Calculated properties

- F on O's site in amorphous Ga-Zn oxide (Ga:Zn = 1:5), at an O site originally bonded to Ga at 1.87 Å, Zn at 2.02 Å, Zn at 2.03 Å, Zn at 2.12 Å: HSE06 hybrid DFT (remark: a learned potential made the glass; not checked against measurements; one site in one model; the ion has left its site, so it's more like an interstitial near a neutral vacancy) transition level (+/−) below Ec -0.36 eV
- CH3N(CH3)CHCHN(CH3)CH3 on Co(0001): detailed balance with unit sticking on rev-vdW-DF2 (remark: this method missed its lab check on binding energies) desorption rate constant at 200 °C, log10(k/s⁻¹) -0.9, desorption rate constant at 300 °C, log10(k/s⁻¹) 2.7, desorption rate constant at 400 °C, log10(k/s⁻¹) 5.2
- GaCl3 adsorbed on hydroxylated m-HfO2(-111), 2.3 terminal + 2.3 bridging OH nm⁻², coverage 0.76 per nm², intact: RPBE-D3//r2SCAN+rVV10 (remark: not checked against measurements; counts from the monomer, though the vapour can be largely dimers) Ead (negative values indicate attraction to the surface) -2.09 eV
- elementary step CHCHCH* → C2H2* + CH* on IrAl(110) with mixed Al/Ir termination: r2SCAN+rVV10//rev-vdW-DF2 (remark: the same calculation in rev-vdW-DF2 missed its lab check; a much lower path may exist) activation energy from the adsorbed reactant 1.31 eV
- TiN [#225], in uniaxial strain normal to (110), lateral lattice held: RPBE (remark: past the first instability in r2SCAN) true stress at 27% elongation 51.2 GPa, true stress at 30% elongation 51.2 GPa, true stress at 33% elongation 51.0 GPa, true stress at 36% elongation 50.5 GPa, true stress at 39% elongation 49.9 GPa
- PtAl2 [#225], stoichiometric crystal: RPBE + transition-state theory with r2SCAN vibrations (remark: the same calculation in r2SCAN missed its lab check on diffusion in compounds; a lower path may exist) local Arrhenius slope at 300 °C, as an activation energy, of the net-transport (not tracer) diffusivity of Al 1.74 eV, log₁₀(D / cm² s⁻¹) for net Al transport at 100 °C (non-tracer) -25.0, log₁₀(D / cm² s⁻¹) for net Al transport at 300 °C (non-tracer) -16.7, log₁₀(D / cm² s⁻¹) for net Al transport at 400 °C (non-tracer) -14.5
- PtGa [P213], r2SCAN structure: r2SCAN + Boltzmann transport with a constant mean free path (remark: this method missed its lab check) apparent Hall density at T = 295 K based on the magnitude of the average RH 0.499 ×10²² cm⁻³, Hall mobility per nanometre of carrier mean free path (T = 295 K) 4.80 cm2/V·s
- germanium dangling bond with three germanium neighbors after hydrogen addition, close to the interface of Al2O3 with Ge(001), 0.3 Å into the Ge from interface 1, the upper (001) face of Ge against Al2O3: HISS (remark: one site in one model; includes a wider rearrangement of the stack; a lower structure may be missing; not checked against measurements) passivation energy relative to H2 molecules (negative if exothermic) with the Fermi level at Ge midgap 0.72 eV
- ZrO2 (polar orthorhombic, No. 29) doped with La and Nb on 6.25% and 6.25% of the cation sites respectively, (001) film at -2% biaxial strain, one quasi-random Zr28La2Nb2O64 cell: DFT (PBEsol) (remark: not checked against measurements) lattice parameter a 5.172 angstrom, unit-cell edge b 4.985 angstrom, unit-cell edge c 5.180 angstrom
- the reaction TiCpCl3(g) + 4 Al(CH3)3(g) → Al3Ti(s) + AlCl3(g) + 17/5 CpH(g) + 103/10 H2(g): r2SCAN+rVV10//rev-vdW-DF2 (remark: this method missed its lab check, putting depositions too far uphill) electronic reaction energy ΔEr 7.82 eV, ΔrG at 200 °C, pi = 1 bar for every gas 2.10 eV, ΔrG at 300 °C, pi = 1 bar for every gas 1.24 eV, ΔrG at 400 °C, pi = 1 bar for every gas 0.38 eV
- amorphous 4:2:3 indium-gallium-zinc oxide, In atom (neighbours O at 2.05, 2.12, 2.15, 2.17 and 2.25 Å; nearest metal Zn at 3.12 Å), defect-free, quenched sample 6: HSE06 ΔSCF on r2SCAN geometries (remark: not checked against measurements; a learned potential made the glass) ΔBE(In 3d) relative to the In mean in the defect-free film 0.18 eV
- gas-phase OH⁺ formation via e⁻ + GaCl2(OH) → GaCl2 + OH⁺ + 2e⁻: CCSD(T)//ωB97X-D3(BJ) (remark: not checked against measurements) thermochemical onset at 0 K 17.27 eV
- gas-phase dissociative electron attachment e⁻ + MoCp(CO) → Mo(CO) + Cp⁻: r2SCAN-D4//ωB97X-D3(BJ) (remark: not checked against measurements; a ground state's spin is unsure) thermochemical onset at 0 K 2.15 eV
- oxidation of the Si-Si bond in the silicon cluster model SiH2(SiH3)-SiH3 by H2O2 in aqueous solution, 3 further explicit waters, etchant at 1 mol/L, multistep oxidation: ωB97M-V/SMD//B3LYP-D4 (remark: this method missed its lab check) electronic energy of the pre-reaction complex with respect to the separated reactants -19.3 kJ mol⁻¹, ΔE_elec of TS1 (Si–O formation, 2 H transfers) vs. separated reactants 63.1 kJ mol⁻¹, electronic energy of the intermediate relative to the separated reactants (with the bond whole) 57.5 kJ/mol, electronic energy of the second transition state relative to the separated reactants (Si-O forms, Si-Si breaks, O-O breaks and H transfer) 82.8 kJ/mol, product complex (PC) electronic energy relative to infinitely separated reactants -520.0 kJ mol⁻¹
- interstitial oxygen in amorphous InGaZnO4, at a site where it rests at charge 0 as a peroxide ion, with O bonded to Ga at 1.85 Å, In at 2.28 Å, In at 2.29 Å, and O bonded to Zn at 1.96 Å, In at 2.22 Å, Fermi level at the conduction band minimum, against ½O2: r2SCAN meta-GGA (remark: a learned potential made the glass; not checked against measurements, and a related check on crystals missed; a single hole may be bound too weakly; one site in one model) defect formation energy E^f[X^q] for q = -1 0.42 eV
- gas-phase reaction MoOF4 + Si(OH)(CH3)(OSiH3)2 → MoO(OSi(CH3)(OSiH3)2)F3 + HF, second reactant: a molecular model of a silanol beside a methyl; surface modeled: a low-k organosilicate: ωB97X-D3(BJ) (remark: the new group bends back onto the metal, which a surface may not allow) length of the new molybdenum–oxygen bond in the first reaction product 1.86 angstrom, MBO(Mo–O) for the new bond in the first product 1.01, net atomic charge of Mo in the first product by Hirshfeld partitioning 1.05 e
- Mg-doped m-Hf0.5Zr0.5O2 (P21/c), 3.12 cat% Mg, with 1.56% compensating O vacancies, stress-free, one quasi-random Zr16Hf15MgO63 cell: HSE06 on r2SCAN+rVV10 geometries (remark: not checked against measurements) theoretical band gap (counting any defect levels) 5.38 eV
- amorphous SiO2 with 4.1 OH groups/nm², C atom (in C8H20HfO4; bonded to 3 H and C; C-C 1.52 Å; one of 3 alike) of reacted Hf(OEt)4 (split into C6H15HfO3 (on O) and C2H5O (on Si)), coverage 0.34 per nm²: PBEsol ΔSCF on r2SCAN+rVV10 geometries (remark: its lab check passed, but had no case like this; one small patch, and a learned potential made the glass; the surface is metastable, as it has a lower form; other products may be lower) C 1s XPS binding energy referred to the vacuum level of the surface before adsorption and calibrated to a single measured peak 289.67 eV
- bond scission step SiH4* → SiH3* + H* on the Co/Si-terminated (100) facet of CoSi decorated with Co adatoms at 20.5 nm⁻², 1.17 nm² cell: RPBE//rev-vdW-DF2 (remark: not checked against measurements; it may split as it lands; an adsorbed state may be short-lived) reaction energy with each species adsorbed separately -0.92 eV
- clean Ru(0001), S atom (bonded to 4 F, and to 2 Ru of the surface) of intact adsorbed SF4, coverage 0.99 per nm²: RPBE ΔSCF on r2SCAN+rVV10 geometries (remark: its lab check passed, but had no case like this; at best metastable, as a reacted form is lower) EB(S 2p3/2) (EF = 0, calibrated to one experimental line) 166.27 eV
- bare Mo(110), C atom (bonded to F and 2 C, and to Mo of the surface) of intact adsorbed hexafluorobutadiene, coverage 0.89 per nm²: RPBE ΔSCF on r2SCAN+rVV10 geometries (remark: not checked against measurements; at best metastable, as a reacted form is lower) core-level C 1s binding-energy shift (relative to C bonded to 2 C and F in gaseous C4F6, after adding the adsorbate-free surface's work function) -3.47 eV
- free-standing (100) film of 7 cation layers cut from body-centred tetragonal (P42/mnm) AlN, indexed on a 5.3 × 5.3 × 3.1 Å cell, bare: r2SCAN+rVV10 (remark: not checked against measurements) ECoN in cation layer 1 from the surface (mean of both sides) 3.4, ECoN in cation layer 2 from the surface (mean of both sides) 3.9, ECoN in cation layer 3 from the surface (mean of both sides) 4.0, ECoN in cation layer 4 from the surface (mean of both sides) 4.0
- gaseous GaMe2(OtBu)⁻, doublet, anion of: (tert-butoxo)dimethylgallium: ωB97X-D3(BJ) (remark: the ion is at best metastable) Hirshfeld charge on Ga 0.14 e, lowest Hirshfeld charge on a single methyl ligand -0.33 e, highest Hirshfeld charge on any one methyl ligand -0.32 e, OtBu Hirshfeld charge -0.49 e, Ga Hirshfeld spin population 0.67, Hirshfeld ρs per Me ligand 0.1
- a-In-Ga-O (cation ratio In:Ga = 1:1), O atom (bonded to 1 In and 2 Ga; 3.76 Å from the defect) at an O vacancy (charge +2; the missing O was bonded to 3 In and 1 Ga; nearest metals In at 2.2 Å, Ga at 2.3 Å, In at 2.5 Å, In at 2.6 Å and Ga at 3.8 Å): r2SCAN meta-GGA (remark: not checked against measurements; a learned potential made the glass; without the cell's charged background, about 0.2 eV higher per unit of positive charge; with the core hole its sign may differ) initial-state O 1s binding energy relative to the average for oxygen in the defect-free film 0.36 eV, O 1s BE shift (initial state only, same atom, defective minus pristine) 0.70 eV